DFT results

| formula | space group | case | method | remark | result |
|---|---|---|---|---|---|
| Au on Si's site with added H near the interface of HfO2/SiO2 on Si0.75Ge0.25(001) strained to Si | - | 3.0 Å into the Si0.75Ge0.25 from interface 1, the upper (001) face of Si0.75Ge0.25 against SiO2 | TASK | one site in one model; shallow levels aren't counted | stable charge state at the VBM of Si$_{0.75}$Ge$_{0.25}$ 0.00 e; q(E$_F$ = E$_{CBM}$), Si$_{0.75}$Ge$_{0.25}$ -1 e |
| reaction Ru(dmbd)(CO)3* + O* → Ru(dmbd)(CO)2* + CO2* on Ru(10-15) precovered with 5.9 O per nm² | - | 1.69 nm² cell, dmbd: 2,3-dimethylbutadiene | rev-vdW-DF2 | this method missed its lab check on clean surfaces' barriers; the layer rearranges into a higher form than its reference, and a lower one may exist; the search may have missed a lower arrangement of the layer; the clean surface was searched harder than the layer; it binds differently on the clean surface; the clean surface's cell may differ in width; the clean surface's value is doubtful | change in apparent activation energy relative to the clean surface, both measured from the gas phase 2.13 eV |
| 3C-SiC | F-43m | Co on Si's site, 3C polytype, charge -1, spin 2, about D2d symmetry, nucleus: Co with 4 C at 1.99 Å, part of the defect and with the most spin | r²SCAN on HSE06 geometries | - | Voronoi spin population of the atom 2.628 electrons |
| amorphous InZnO_x (In/Zn = 2/1) | - | Zn atom (neighbours O at 1.91, 1.92 and 2.02 Å; H at 1.74 Å; nearest metal In at 3.12 Å; 1.74 Å from the defect) at an O vacancy with one H 3.8 Å away (charge -1; as H on metal; the missing O was bonded to 3 In and 1 Zn; the metals nearest to the vacant site are Zn at 1.8 Å, In at 1.8 Å, In at 2.2 Å, Zn at 2.9 Å and In at 3.2 Å) | LAK ΔSCF on r²SCAN geometries | not checked against measurements; a learned potential made the glass; it may ionize in a larger cell; metals trap two of the electrons, and in HSE06 such forms are almost never as stable as charge +1; without the cell's charged background, about 0.2 eV higher per unit of positive charge | E$_B$(Zn 2p) − ⟨E$_B$(Zn 2p, defect-free film)⟩ 0.25 eV |